Simulation summary

Calculations on orthorhombic ordered W₀.₅Mo₀.₅ [Cmmm] (in the TaMo lattice) with PBEsol+DMFT yield a calculated band gap of 0.00 eV. With TM, we obtain for monoclinic Ga₂Si₂O₇ [C2/m] a volume of 10.5 Å³ per atom. Calculations on monoclinic ordered Cu₂Sn₀.₅Si₀.₅S₃ [Cm] (ε_biax = -3.6% in the (001) plane, all other strains zero) with GGA-PBEsol (remark: without LO-TO splitting) yield a top optical phonon of 559 cm⁻¹. Calculations on orthorhombic Zr₃Ga [Pmmn] (in the Ti₃Ga lattice) with GGA-PBEsol yield a density of states within about 0.2 eV of the Fermi level of 0.927 states/eV per atom. With r²SCAN, we obtain for hexagonal NaAlAsH [P6₃mc] (uniaxial strain ∥ [11-20]: -1%) an energy relative to the unstrained cell of 0.551 meV/atom and a uniaxial stress, positive in tension of -0.957 GPa. With r2SCAN+rVV10, we obtain for trigonal Hf₆N₂O [P-31m] (2.5 GPa) a calculated band gap of 0.00 eV. With HISS, we obtain for tetragonal MgCu₂Ga [P4/mmm] (shear strain of +2.4% between the [100] and [001] directions) a density of states within about 0.2 eV of the Fermi level of 0.220 states/eV per atom, a mean Fermi velocity of 12.34 10⁵ m/s, an energy relative to the unstrained cell of 1.639 meV/atom and a shear stress of 1.628 GPa. With HISS+SOC, we obtain for monoclinic Tl₃SeCl [C2/m] (in the Tl₃SCl lattice) a calculated smallest direct gap of 1.194 eV. With GGA-PBEsol, we obtain for monoclinic Cd₂AgInS₄ [Cm] a volume of 24.4 Å³ per atom. Calculations on cubic TaCoCu₄ [F-43m] with HSE06 (remark: doubtful: a missing or small moment may come from starting with too little spin, or none) yield an energy of formation of 0.29 eV per atom. Calculations on Al2BAs3 [P3m1] (+0.5% uniaxial strain along [0001]) with LDA yield a volume of 19.4 Å³ per atom. Calculations on GdLiO2 [R-3m] with HSE06 yield a mean electron mass of 0.48 electron masses.